crystal	symmetry	system	method	remark	result
Al₂BeSiAs₄	I4̄2m	-	DFT-PBEsol	-	calculated band gap 1.05 eV
InAl4PAs4	R3m	+3% biaxial strain in the (0001) plane	DFT-r2SCAN	-	lowest optical phonon at the zone centre (negative if imaginary) 45.14 cm⁻¹; mean lattice thermal conductivity at 300 K 22.60 W/(m K); lattice thermal conductivity across the c axis at 300 K 29.29 W/(m K); mean lattice thermal conductivity at 300 K with a single isotope of each element 22.61 W/(m K)
Ca₄ClF₃At₄	I4̄2m	-	r2SCAN+D3(BJ)	-	electron effective mass 0.28 electron masses
Cu₂ZnBa	C2/m	-	DFT-PBEsol	doubtful	density of states within about 0.4 eV of the Fermi level 0.525 states/eV per atom